Computed values

Within r2SCAN molecular dynamics, the recoil ejection of AlF(OH) from the surface of rearranged amorphous Al2O3 with OH, then modified by adding 0.9 HF per nm² (AlF(OH) with 2 Al-O bonds to the surface given 16.22 eV of translational energy straight out along the normal, its Al starting 2.05 Å under the highest atom, single run in a 1.11 nm² cell at 0 K) (remark: a learned potential made the glass) is found to have a normal kinetic energy of AlF(OH) at 68.78 fs of 3.59 eV, a normal kinetic energy of AlF(OH) at 85.72 fs of 2.55 eV and a normal kinetic energy of AlF(OH) at 103.72 fs of 2.21 eV.